First-principles data

| Formula | Symmetry | Case | Method | Remark | Result | experimental value |
|---|---|---|---|---|---|---|
| CuZr4O2 | Cmcm | - | r²SCAN+rVV10 | - | density 7.27 g/cm^3; ΔE vs. competing phases 50 meV atom⁻¹; atomisation energy per atom 6.56 eV per atom; DOS at the Fermi level 0.44 per eV per atom | - |
| AlPt2Te6(0001) slab | P-31m | - | r²SCAN+D4 | - | E_surf 0.16 J m⁻² | - |
| ordered Mg0.5Hg0.5Te | R3m | Vac_{Mg}× defect, magnesium chemical potential at its upper limit | r²SCAN+rVV10 | - | E_form 3.59 eV | - |
| In2Zn3Se6 | R3 | - | derived from HSE06, and from the study of doping limits (r²SCAN, against HSE06's band edges) | - | energy difference between the n-type and p-type doping limits 0.93 eV | - |
| β-molybdenum disilicide | - | - | r2SCAN meta-GGA | - | density 6.33 g/cm^3; ΔE vs. competing phases 30 meV atom⁻¹; atomisation energy per atom 5.43 eV per atom | density = 6.32 g/cm³ (β, CrSi2 type) |
| MoSn7O16 | C2 | - | DFT (PBEsol) | - | maximum local magnetic moment 0.83 μ_B; magnetization 0.00 T; magnitude of the spin polarisation P at the Fermi energy 0.00 %; FM stabilisation energy against the most favourable competing order -8 meV per magnetic atom | - |
| CuCdAlTe3 | I-42d | - | r²SCAN+rVV10 | - | density 5.52 g/cm^3; ΔE vs. competing phases 13 meV atom⁻¹; atomisation energy per atom 3.21 eV per atom | - |
| AlHf3B8 | P6/mmm | - | DFT-LDA | - | mean surface energy of the equilibrium morphology 2.59 J m⁻²; area fraction of the dominant facet family in the Wulff shape 46 %; Wulff shape flatness 2.009; elongation of the equilibrium crystal shape 1; sphericity Ψ of the equilibrium particle shape 0.87; formation energy at a particle size of 5 nm -0.589 eV per atom | - |
| LiHf27Zr26N54 | P-1 | - | r2SCAN meta-GGA | - | net spin moment 0.00 Bohr magnetons per atom | - |
| Ni5O6 | C2/m | (131) surface | r2SCAN meta-GGA | - | E_surf 1.06 J m⁻² | - |
| Ba2GeSe4 | P21/m | - | r²SCAN+rVV10 | - | density 5.13 g/cm^3; ΔE vs. competing phases -47 meV atom⁻¹; atomisation energy per atom 4.36 eV per atom | - |
| Cu2PrSi2 | I4/mmm | - | r2SCAN meta-GGA | 4f moments left out | net spin moment 0.00 Bohr magnetons per atom | - |
| Ti7Mg16SiO32(22-1) slab | C2 | - | r2SCAN meta-GGA | - | E_surf 1.21 J m⁻² | - |
| LiAg3 | Pm-3m | (111) surface | the study of adsorption in HSE06+D4 (starting from r²SCAN's structures) | - | COOH adsorption energy (HSE06+D4) -0.99 eV; HCOO adsorption energy (HSE06+D4) -2.27 eV; adsorption energy of COOH relative to that of HCOO at the HSE06-D4 level 1.28 eV | - |
| Ag5Pt(0001) slab | P-62m | - | r2SCAN meta-GGA | on the PtAg2 side of (0001), nearest to Pt | activation barrier Ea for H2S(ads) dissociation calculated with the r2SCAN functional 0.23 eV; transition-state energy ETS for dissociative adsorption of H2S (r²SCAN) -0.323 eV | - |
| FeMnY2O6 | P21/c | - | r²SCAN+U | - | elastic shear modulus 85 GPa; elastic modulus (E) 220 GPa | - |